DFT results

When Ge2ON2(110) [Cmc21]/Ta3N5(110) [Cmcm] is calculated with r2SCAN+rVV10 with HSE06 band edges, the band offset VBM(Ge2ON2) − VBM(Ta3N5) is -1.11 eV and the band offset CBM(Ge2ON2) − CBM(Ta3N5) is 1.12 eV.
When P3121 Te(10-10) on Pa-3 RuSe2(100) is calculated with r2SCAN+rVV10 with HSE06 band edges, the band offset VBM(Te) − VBM(RuSe2) is 1.03 eV and the band offset CBM(Te) − CBM(RuSe2) is 0.213 eV.